Calculated properties

GaN, complex of a substitutional Mg impurity at the Ga site and a substitutional Fe impurity at the Ga site (MgGa–FeGa), charge -1, spin 5/2, about Cs symmetry, nucleus: Ga with 4 N at 1.91 to 1.96 Å, 3.16 Å from the atom with the most spin, mean of 2 alike; DD-PBE0 on HSE06 geometries; ⁶⁹Ga nuclear quadrupole coupling eQV_zz/h: -9.48 MHz; atomic spin population (Voronoi partitioning): 0.014 electrons